First-principles data

When wurtzite Al₀.₆₇Sc₀.₃₃N with 12.5% Mg on the cation sublattice compensated by V_N on 4.17% of N sites (stress-free, one quasi-random Al26Sc16Mg6N46 cell) is calculated with DFT (LDA) (remark: the same calculation in r2SCAN+rVV10 missed its lab check), the ε∞,⊥ is 5.51 and the ε∞ parallel to c is 6.05.

When wurtzite Al0.67Sc0.33N with Zn on 8.33% of the cation sites and Si on 8.33% of the cation sites (stress-free, one quasi-random Al24Sc16Si4Zn4N48 cell) is calculated with DFT-HSE06 (remark: the same calculation in r2SCAN+rVV10 missed its lab check), the ε∞,⊥ is 4.86 and the ε∞ parallel to c is 5.09.